First-principles data

Crystal  Symmetry  System  Method  Remark  Result
SrNbO3  Pnma  (001) surface, 11.3 Å film  DFT-PBEsol  -  surface energy 1.40 J/m2
In4Ga3AlN8  Cmm2  -  hybrid DFT (HSE06)  -  theoretical widest gap near the Fermi level 1.724 eV; theoretical gap between filled and empty levels 1.724 eV
Mg4Pd3  R-3  -  DFT (LDA)  doubtful  density of states within about 0.4 eV of the Fermi level 0.391 states/eV per atom
LaCu2Zn2  I4/mmm  Co substituting for Cu, 1 in 10  DFT-PBEsol  -  density of states within about 0.4 eV of the Fermi level 0.633 states/eV per atom
In₈P₃As₂Sb₃  Cm, no. 8  neutral vacancy on the indium sublattice (site 3 of 8), 48-atom supercell, referenced to the pure elements  DFT (r2SCAN)  doubtful: it includes the strain energy of another functional's geometry  formation energy 3.88 eV
Fe₄NiAl₅  P4/mmm, no. 123  -  EAM (force field)  -  volume 13.4 Å³/atom
K₄InBr₅  I4/m, no. 87  -  r2SCAN+D4  -  hole mass (harmonic mean over directions) 0.775 m_e
FeCo₃Ge  Cmcm, no. 63  (010)-oriented surface, 14.1 Å slab  DFT (r2SCAN)  -  work function 4.14 eV